Simulation summary

formula & symmetry & theory & remark & net magnetization [Bohr magnetons per atom] \\
\hline
RbTcF4 & C2/c & PBE0 & - & 0.00 \\
K$_3$ScCl$_6$ & P2$_1$/c & r²SCAN+rVV10 & - & 0.00 \\
LaPdAl2 & Cmcm & r2SCAN meta-GGA & - & 0.00 \\
CsBa$_2$LuPa$_2$O$_9$ & P$\bar{3}$m1 & r2SCAN meta-GGA & - & 0.00 \\
Ba$_2$Fe$_2$O$_5$ & P2$_1$/m & r²SCAN+U & - & 0.00 \\
ZrNbTe & P4/nmm & r²SCAN+D4 & - & 0.00 \\
Na$_2$FeTeO$_6$ & P1 & r²SCAN+U & the magnetic order is undecided & 0.40 \\
Mn$_2$Ni$_2$GeSb & I$\bar{4}$2d & r2SCAN meta-GGA & - & 1.24 \\
Ba$_2$MnFeO$_6$ & R$\bar{3}$m & PBE+U & - & 0.40 \\
Ba$_2$SbI & R$\bar{3}$m & DFT (PBE) & - & 0.00 \\
(C$_2$H$_6$O)(Cl$_2$) & C2/c & r²SCAN+D4 & - & 0.00 \\
K$_2$NiBr$_6$ & C2/m & r²SCAN+rVV10 & - & 0.00 \\